r²SCAN gives tetragonal Ni1 P2 Ru1 Sr1 [I-4m2] an optical dielectric constant (real part, 633 nm) of 0.11 and an imaginary relative permittivity (2nk) at 633 nm of 12.
r2SCAN+rVV10 gives orthorhombic Ni1 Se5 V2 [Cmcm] a Ni 3d contribution to N(EF) in states per eV per Ni atom of 0.21, a V 3d contribution to N(EF) in states per eV per V atom of 0.45 and a Se 4p contribution to N(EF) in states per eV per Se atom of 0.13.
r²SCAN predicts that monoclinic Au4 Pd3 Zn1 [C2/m] has an occupation n_4d per Pd atom of 9.4, a barycentre of the filled part of the Pd 4d band referenced to the Fermi energy of -2.29 eV, an occupation n_5d per Au atom of 9.7, a barycentre of the filled part of the Au 5d band referenced to the Fermi energy of -4.43 eV, an occupation n_3d per Zn atom of 10 and a barycentre of the filled part of the Zn 3d band referenced to the Fermi energy of -7.57 eV.
r2SCAN+rVV10 predicts that SrLaBi [P4/nmm] has a net magnetization of 0.03 μB per atom.